Computed values

At the r2SCAN+rVV10 level, RP Sr5Hf4O13 (fully optimized at 0 GPa) (remark: not checked against measurements) shows an energy relative to 4 perovskite SrHfO3 + 1 rock-salt SrO of 109.5 meV per formula unit.